Calculated properties

Within r2SCAN, intrinsic part, bands filled at 300 K, Y4TaN5 [I4] is found to have a SHC for spin along the spin-current direction (r2SCAN) of 101 ħ/e S/cm and a spin Hall conductivity σSH from the r2SCAN meta-GGA of 33 ħ/e S/cm.
Within r2SCAN, intrinsic part, bands filled at 300 K, Ta8WOsSb2 [P4mm] is found to have a SHC for spin along the spin-current direction (r2SCAN) of 302 ħ/e S/cm and a spin Hall conductivity σSH from the r2SCAN meta-GGA of -452 ħ/e S/cm.
Within r2SCAN, intrinsic part, bands filled at 300 K, Bi17As2 [C2/m] is found to have a SHC for spin along the spin-current direction (r2SCAN) of 170 ħ/e S/cm and a spin Hall conductivity σSH from the r2SCAN meta-GGA of 886 ħ/e S/cm.
Within r2SCAN, intrinsic part, bands filled at 300 K, Ta2B [I4/m, No. 87] is found to have a SHC for spin along the spin-current direction (r2SCAN) of 96 ħ/e S/cm and a spin Hall conductivity σSH from the r2SCAN meta-GGA of -950 ħ/e S/cm.
Within r2SCAN, intrinsic part, bands filled at 300 K, Hf3Ta7C6 [R-3m, No. 166] is found to have a SHC for spin along the spin-current direction (r2SCAN) of 32 ħ/e S/cm and a spin Hall conductivity σSH from the r2SCAN meta-GGA of -1026 ħ/e S/cm.
HfTa5C3 [P31m, No. 157] was studied in r2SCAN, intrinsic part, bands filled at 300 K, where its SHC for spin along the spin-current direction (r2SCAN) equals 170 ħ/e S/cm and its spin Hall conductivity σSH from the r2SCAN meta-GGA equals -795 ħ/e S/cm.
Pt5Al2O4 [R3m] was studied in r2SCAN, intrinsic part, bands filled at 300 K, where its SHC for spin along the spin-current direction (r2SCAN) equals 655 ħ/e S/cm and its spin Hall conductivity σSH from the r2SCAN meta-GGA equals 556 ħ/e S/cm.
Within r2SCAN, intrinsic part, bands filled at 300 K, HfTaW2C [P4/mmm] is found to have a SHC for spin along the spin-current direction (r2SCAN) of 450 ħ/e S/cm and a spin Hall conductivity σSH from the r2SCAN meta-GGA of -889 ħ/e S/cm.
rock salt TaC [Fm-3m, No. 225] was studied in r2SCAN, intrinsic part, bands filled at 300 K, where its SHC for spin along the spin-current direction (r2SCAN) equals 0 ħ/e S/cm and its spin Hall conductivity σSH from the r2SCAN meta-GGA equals -251 ħ/e S/cm.
Pt2Hg [P-3m1, No. 164] was studied in r2SCAN, intrinsic part, bands filled at 300 K, where its SHC for spin along the spin-current direction (r2SCAN) equals 295 ħ/e S/cm and its spin Hall conductivity σSH from the r2SCAN meta-GGA equals 1399 ħ/e S/cm.